Calculated properties

compound, symmetry, functional, result
HfV4Mn5, P4/mmm, r2SCAN meta-GGA, mean Bader basin volume V_Bader of Hf 16.7 Å^3; mean Bader basin volume V_Bader of V 12.0 Å^3; mean Bader basin volume V_Bader of Mn 15.6 Å^3
Zr2Pd2P3, C2/m, r2SCAN meta-GGA, mean Bader basin volume V_Bader of Zr 13.6 Å^3; mean Bader basin volume V_Bader of Pd 17.0 Å^3; mean Bader basin volume V_Bader of P 18.8 Å^3
CaZrSiO5, C2/c, r2SCAN meta-GGA, mean Bader basin volume V_Bader of Ca 12.6 Å^3; mean Bader basin volume V_Bader of Zr 9.9 Å^3; mean Bader basin volume V_Bader of Si 2.8 Å^3; mean Bader basin volume V_Bader of O 15.4 Å^3
LiNd2HO3, Immm, r2SCAN meta-GGA, mean Bader basin volume V_Bader of Li 2.5 Å^3; mean Bader basin volume V_Bader of Nd 16.0 Å^3; mean Bader basin volume V_Bader of O 13.2 Å^3; mean Bader basin volume V_Bader of H 7.4 Å^3
C12H28N2O4Pd, P-1, r2SCAN+rVV10, mean Bader basin volume V_Bader of N 9.2 Å^3; mean Bader basin volume V_Bader of H 6.6 Å^3; mean Bader basin volume V_Bader of Pd 17.6 Å^3; mean Bader basin volume V_Bader of C 8.5 Å^3; mean Bader basin volume V_Bader of O 16.1 Å^3
C26H6F4N4S4, P-1, r2SCAN+rVV10, mean Bader basin volume V_Bader of C 9.4 Å^3; mean Bader basin volume V_Bader of H 6.5 Å^3; mean Bader basin volume V_Bader of N 22.1 Å^3; mean Bader basin volume V_Bader of S 24.8 Å^3; mean Bader basin volume V_Bader of F 14.4 Å^3
MoCr22C6, Fm-3m, r2SCAN meta-GGA, mean Bader basin volume V_Bader of Mo 14.3 Å^3; mean Bader basin volume V_Bader of Cr 10.6 Å^3; mean Bader basin volume V_Bader of C 10.0 Å^3
Y3Ni8Zn, R3m, r2SCAN meta-GGA, mean Bader basin volume V_Bader of Y 14.0 Å^3; mean Bader basin volume V_Bader of Ni 14.3 Å^3; mean Bader basin volume V_Bader of Zn 14.7 Å^3
Sc5Co2Te, I4/mcm, r2SCAN meta-GGA, mean Bader basin volume V_Bader of Sc 13.7 Å^3; mean Bader basin volume V_Bader of Co 26.2 Å^3; mean Bader basin volume V_Bader of Te 38.4 Å^3
LaMn2GeC, Cmcm, r2SCAN meta-GGA, mean Bader basin volume V_Bader of La 20.1 Å^3; mean Bader basin volume V_Bader of Mn 13.4 Å^3; mean Bader basin volume V_Bader of Ge 22.1 Å^3; mean Bader basin volume V_Bader of C 15.2 Å^3
K4AgPu3S8, C2/m, r2SCAN+rVV10, mean Bader basin volume V_Bader of K 20.8 Å^3; mean Bader basin volume V_Bader of Ag 20.2 Å^3; mean Bader basin volume V_Bader of Pu 19.4 Å^3; mean Bader basin volume V_Bader of S 31.2 Å^3
V5Sn, Cmmm, r2SCAN meta-GGA, mean Bader basin volume V_Bader of V 13.3 Å^3; mean Bader basin volume V_Bader of Sn 21.4 Å^3
C9H12N2O5, P2_1, r2SCAN+rVV10, mean Bader basin volume V_Bader of C 9.2 Å^3; mean Bader basin volume V_Bader of H 4.4 Å^3; mean Bader basin volume V_Bader of O 16.8 Å^3; mean Bader basin volume V_Bader of N 9.8 Å^3
C14H10O2N2Br2, P-1, r2SCAN+rVV10, mean Bader basin volume V_Bader of C 9.8 Å^3; mean Bader basin volume V_Bader of H 5.3 Å^3; mean Bader basin volume V_Bader of O 17.2 Å^3; mean Bader basin volume V_Bader of N 14.2 Å^3; mean Bader basin volume V_Bader of Br 36.2 Å^3
Y3Mn2Ni7, R-3m, r2SCAN meta-GGA, mean Bader basin volume V_Bader of Y 14.8 Å^3; mean Bader basin volume V_Bader of Mn 13.0 Å^3; mean Bader basin volume V_Bader of Ni 15.5 Å^3
BaMg4Si2, Cmmm, r2SCAN meta-GGA, mean Bader basin volume V_Bader of Ba 27.0 Å^3; mean Bader basin volume V_Bader of Mg 14.8 Å^3; mean Bader basin volume V_Bader of Si 39.9 Å^3